MgZn8 in I4/mmm; HSE06 hybrid DFT; formation energy: 0.01 eV/atom
Ru-Ga compound Ru3Ga in Pm-3m; revTPSS; formation energy: 0.12 eV/atom
palladium platinum germanide PdPtGe in P63mc; DFT-LDA; formation energy: -0.43 eV/atom
In2Ga4PSb5 in P3m1; vdW-DF-cx (remark: doubtful: it includes the strain energy of another functional's geometry); formation energy: -0.04 eV/atom
LaBiO2Te in P21/m; optPBE-vdW; formation energy: -2.07 eV/atom
C8H10N2O6 in P1; HSE06+D3(BJ) (remark: doubtful: it includes the strain energy of another functional's geometry); formation energy: -0.51 eV/atom
ruthenium silicide Ru3Si in Fm-3m; SCAN+rVV10; formation energy: -0.01 eV/atom
MgTiO3 in Cmcm; AM05 (remark: doubtful: it includes the strain energy of another functional's geometry); formation energy: -2.82 eV/atom [observed: MgTiO3 (R-3): formation enthalpy = -1576.2 kJ/mol]
mercury lead zinc telluride HgPbZn2Te4 in C2/m; N12 (remark: doubtful: it includes the strain energy of another functional's geometry); formation energy: -0.11 eV/atom
Al3PO7 in R3m; MACE-MPA-0 (machine-learned potential); formation energy: -2.95 eV/atom
In5AlP4Sb2 in P3m1; r2SCAN meta-GGA; formation energy: -0.30 eV/atom
Mg3SSe2 in Immm; SevenNet-l3i5 (machine-learned potential); formation energy: -1.27 eV/atom
zirconium tungsten silicide Zr2WSi2 in P4/mbm; HSE06 hybrid DFT; formation energy: -0.83 eV/atom
Rh-Al compound RhAl2 in I4/mmm; SCAN; formation energy: -0.94 eV/atom
Ta-W-Mo compound Ta4WMo3 in C2/m; r2SCAN-L (remark: doubtful: it includes the strain energy of another functional's geometry); formation energy: -0.16 eV/atom
lanthanum gold cadmium silicide La2AuCdSi2 in P-6m2; r2SCAN meta-GGA; formation energy: -0.75 eV/atom